Computed values

A15 Mo3Si, vanadium on the silicon site, sublattice concentration 1/8 | PET-MAD-S 1.6 (machine-learned potential) | ΔE_sub 1.3 eV
Ta4N5 (I4/m), Se substituting for N (5-fold site), 1 in 20 | r²SCAN+SOC (remark: doubtful: it includes the strain energy of another functional's geometry) | ΔE_sub 4.3 eV
columbite TiO2, phosphorus on the titanium site, sublattice concentration 1/16 | DFT (LDA) (remark: doubtful: it includes the strain energy of another functional's geometry) | ΔE_sub 4.3 eV
MnAl12 (Im-3), Zn substituting for Mn, 1 in 4 | r²SCAN+rVV10 | ΔE_sub 2.3 eV